{"compound": "α-cristobalite SiO2(101) slab terminated by 4.9 single Si–OH groups per nm² of surface", "system": "etch step (*O)SiF3 + HCOOH(g) → *OH + SiF3(OCHO)(g) (HCOOH breaking the last Si-O back bond; once the site has reacted with 2 HF), A_cell = 1.63 nm²", "method": "HSE06-D3(BJ)//r²SCAN+rVV10", "remark": "r2SCAN+rVV10 missed its lab check on barriers; a higher saddle may lie on the way; the saddle covers only a later part of the step; the saddle may be that of another motion", "intrinsic activation barrier (referenced to the adsorbed reactants) [eV]": 1.15, "saddle-point energy relative to the separated-reactant asymptote [eV]": 0.43, "overall activation energy (maximum energy rise from any state to any later state, desorption included) [eV]": 1.33}